Calculated properties

Q: What does GFN1-xTB (tight binding) give for orthorhombic NbMoS4 in No. 38 (remark: doubtful: it relaxed to a cell whose proportions differ from the given one's by over 8%)?
A: The D(E) averaged from about 0.4 eV below to about 0.4 eV above E_F is 0.471 states/eV per atom.

Q: What does DFT-r2SCAN give for orthorhombic Ni2VSi3 in No. 69?
A: The D(E) averaged from about 0.4 eV below to about 0.4 eV above E_F is 0.339 states/eV per atom, the spin polarization near the Fermi level is 17.28 %, the max. atomic spin moment m_s is 0.803 μB and the relative energy vs. P-4m2 ordering is 40.69 meV atom⁻¹.

Task: estimate the DFT-HSE06 result for trigonal Al3Y9SO2 in No. 164 (+1.5% strain along the [0001] axis, no transverse cell relaxation).
Answer: D(E) averaged from about 0.4 eV below to about 0.4 eV above E_F 0.574 states/eV per atom

Q: What does r2SCAN-L give for tetragonal Ir2FeIn in No. 123 (ordered P4/mmm structure with 67% unlike-atom pairs)?
A: The D(E) averaged from about 0.4 eV below to about 0.4 eV above E_F is 0.543 states/eV per atom, the spin polarization near the Fermi level is -35.76 % and the max. atomic spin moment m_s is 3.163 μB.

Q: What does DFT-PBEsol give for monoclinic CuSnBaSe3 in No. 11 (ε_biax = -2% in the (010) plane)?
A: The D(E) averaged from about 0.4 eV below to about 0.4 eV above E_F is 0.400 states/eV per atom, the strain energy is 3.799 meV atom⁻¹ and the direction-averaged in-plane stress σ_ip (positive for tension) is -1.333 GPa.

Task: estimate the DFT (LDA) result for Fe3CuPtNi7 in Pmmm.
Answer: D(E) averaged from about 0.4 eV below to about 0.4 eV above E_F 0.990 states/eV per atom, spin polarization near the Fermi level -59.46 % and max. atomic spin moment m_s 2.789 μB

Q: What does DFT-HSE06 give for Cu2GeTe3 in Cm?
A: The D(E) averaged from about 0.4 eV below to about 0.4 eV above E_F is 0.265 states/eV per atom.

Task: estimate the DFT-PBEsol result for orthorhombic Al5Ag6Ti in No. 65 (fixed TiRu6Al5 cell).
Answer: D(E) averaged from about 0.4 eV below to about 0.4 eV above E_F 0.451 states/eV per atom

Task: estimate the DFT-r2SCAN result for orthorhombic HfCrCN in No. 43.
Answer: D(E) averaged from about 0.4 eV below to about 0.4 eV above E_F 0.185 states/eV per atom, spin polarization near the Fermi level 40.30 %, max. atomic spin moment m_s 2.488 μB and relative energy vs. I-4m2 ordering -10.62 meV atom⁻¹

Q: What does DFT-r2SCAN give for hexagonal Sn2InAu9 in No. 187 (ε_biax = -1.5% in the (0001) plane)?
A: The D(E) averaged from about 0.4 eV below to about 0.4 eV above E_F is 0.314 states/eV per atom and the direction-averaged in-plane stress σ_ip (positive for tension) is -0.842 GPa.

Task: estimate the DFT-r2SCAN result for Hf6AlGa2N3 in C2/m.
Answer: D(E) averaged from about 0.4 eV below to about 0.4 eV above E_F 0.327 states/eV per atom

Q: What does DFT-PBEsol give for monoclinic As4Al2NSb5 in No. 6?
A: The D(E) averaged from about 0.4 eV below to about 0.4 eV above E_F is 0.269 states/eV per atom.